Simulation summary

clean (110) surface of molybdenum, Cl atom (bonded to 3 Mo of the surface; one of 3 alike) of reacted PCl3 (split into P (on Mo) and 3 × Cl (on Mo)), surface coverage 0.89 nm⁻² by r2SCAN+rVV10 (remark: other products may be lower) -> distance from Cl to the nearest surface Mo atom 2.46 angstrom, longest Cl–Mo bond length to the surface 2.62 angstrom, Δz above the uppermost heavy atom of the adsorbate-free surface 2.0 angstrom